Calculated properties

- Al3 V1 Zr2 (space group No. 166): DFT-r2SCAN d ln μ/d ln V of the magnetic moment μ 1.09, bulk modulus B 119 GPa
- Mg3 Nb1 Rh4 (space group No. 139): DFT-r2SCAN plasma frequency 3.88 eV, RMS Fermi velocity 5.40 ×10⁵ m/s, product of resistivity and mean free path 18.9 ×10⁻¹⁶ Ω m², minimum unscreened plasma frequency 3.81 eV, largest principal plasma frequency 3.91 eV, ρλ along the most favorable axis 17.6 ×10⁻¹⁶ Ω m²